First-principles data

Formula	Space group	Case	Functional	Remark	Result
As₂Se₃	#12	Li-on-As substitution (Li_As), Wyckoff letter i, multiplicity 4, bonded to 6 Se, mean bond length 2.68 Å	r²SCAN+rVV10	-	nearest-neighbour Li–Se distance, charge state 0 2.56 Å; displacement of Li from the lattice site in charge state 0 0.38 Å; nearest-neighbour Li–Se distance, charge state -2 2.60 Å; displacement of Li from the lattice site in charge state -2 0.05 Å
Ti	P63/mmc	large monolayer island on the (0001) surface, unreconstructed, Wulff shape at 0 K from the close-packed steps (A and B in turn) and the open step along [1-100]	DFT (PBEsol)	the same calculation in r2SCAN+rVV10 missed its lab check	island width ratio w_max/w_min 1.15; perimeter fraction of close-packed steps (alternating A/B) 100 %; ratio of total open [11̄00] step length to island perimeter, L_open/L_tot 0.0 %
a free-standing (001) film of 3 cation layers cut from polar orthorhombic (Pca21) ZrO2	-	polar axis c, with 2 H2O taken up on each face and 1 × (H⁺ taken off on the positive face and H⁺ added on the negative face) per 27 Å² cell	one-shot HSE06 on r²SCAN+rVV10 orbitals and geometries	not checked against measurements; the bare film is only metastable	energy change per cell on H₂O uptake, relative to the bare film (negative if favourable) -7.219 eV
alpha-CaF₂	-	Na-Na pair (Na_Ca–Na_Ca), most stable geometry for each charge state	HSE06 hybrid DFT	the spin is unsure; the supercell may bias an open shell's anisotropy; not checked against measurements	CTL (0/-1) referenced to the valence band edge, cell volume changed hydrostatically by -1.5% 1.316 eV; CTL (0/-1) referenced to the valence band edge, cell volume changed hydrostatically by +1.5% 1.326 eV; ε(0/-1) − E_VBM at -2% (001) biaxial strain, lowest-energy orientation 1.286 eV; ε(0/-1) − E_VBM at +2% (001) biaxial strain, lowest-energy orientation 1.252 eV; ε(0/-1) − E_VBM for the lowest-energy orientation under [110] uniaxial stress at -1% strain 1.316 eV; ε(0/-1) − E_VBM for the lowest-energy orientation under [110] uniaxial stress at +1% strain 1.320 eV